First-principles data

Formula  Theory  Remark  Result
Ca3PN(110) [Pm-3m] deposited on CuInSe2(110) [I-42d]  r2SCAN+rVV10  -  interfacial work of separation 0.975 J/m²; closest atomic contact across the interface 2.09 Å; interface dipole -2.88 eV
ScSi(111) [Cmcm] deposited on Mg(10-10) [P63/mmc], fit 3  r2SCAN+rVV10  -  interfacial work of separation 1.53 J/m²; closest atomic contact across the interface 2.65 Å; CPD 0.471 eV
HfSe3(101) [P21/m] deposited on Nb2Se9(001) [P-1]  r2SCAN+rVV10  -  interfacial work of separation 0.0264 J/m²; closest atomic contact across the interface 2.75 Å; interface dipole 0.352 eV
Er(0001) [P63/mmc] deposited on TaN(100) [Fm-3m]  r2SCAN+rVV10  -  interfacial work of separation 3.13 J/m²; closest atomic contact across the interface 2.25 Å; CPD 0.405 eV
Bi2Te3(0001) [R-3m] deposited on Cs2S3(110) [Cmc21]  r2SCAN+rVV10  -  interfacial work of separation 0.212 J/m²; closest atomic contact across the interface 3.49 Å; interface dipole 1.45 eV
RuSe2(100) [Pa-3] deposited on CsBr(100) [Pm-3m]  r2SCAN+rVV10  -  interfacial work of separation 0.636 J/m²; closest atomic contact across the interface 2.66 Å; interface dipole 0.377 eV
Pd3Sn(111) [Pm-3m] deposited on Au(111) [Fm-3m]  r2SCAN+rVV10  -  interfacial work of separation 2.68 J/m²; closest atomic contact across the interface 2.84 Å; CPD -0.492 eV
LaPb3(110) [Pm-3m] deposited on TiAl(101) [P4/mmm]  r2SCAN+rVV10  -  interfacial work of separation 1.79 J/m²; closest atomic contact across the interface 2.76 Å; CPD -1.12 eV
Gd2Ti2O7(110) [Fd-3m] deposited on SrY2O4(001) [Pnma]  r2SCAN+rVV10  -  interfacial work of separation 1.36 J/m²; closest atomic contact across the interface 1.91 Å; interface dipole 0.476 eV
Fm-3m BaO(100) on Cmcm Sr3Sn2O7(100)  r2SCAN+rVV10  -  interfacial work of separation 1.48 J/m²; closest atomic contact across the interface 2.53 Å; interface dipole -0.314 eV
ZnTe(110) [F-43m] deposited on ZrO2(110) [Pca21]  r2SCAN+rVV10  -  interfacial work of separation 0.598 J/m²; closest atomic contact across the interface 1.89 Å; interface dipole 1.40 eV
Au(111) [Fm-3m] deposited on ZrGe(001) [Pnma], fit 2  r2SCAN+rVV10  -  interfacial work of separation 2.38 J/m²; closest atomic contact across the interface 2.54 Å; CPD 1.47 eV
PbS(100) [Fm-3m] deposited on K2UO4(001) [I4/mmm]  r2SCAN+rVV10  -  interfacial work of separation 0.534 J/m²; closest atomic contact across the interface 2.90 Å; interface dipole 1.58 eV
Mg3NF3(100) [Pm-3m] deposited on IrAs3(100) [Im-3]  r2SCAN+rVV10  -  interfacial work of separation 0.715 J/m²; closest atomic contact across the interface 2.05 Å; interface dipole -1.73 eV
Ta(110) [Im-3m] deposited on Ba3In2O6(001) [I4/mmm]  r2SCAN+rVV10  this method failed a lab check: work of separation  interfacial work of separation 1.82 J/m²
P4/nmm SrTiN2(001) on Pm-3m CsHgF3(110)  r2SCAN+rVV10  -  interfacial work of separation 1.23 J/m²; closest atomic contact across the interface 2.32 Å; interface dipole -2.53 eV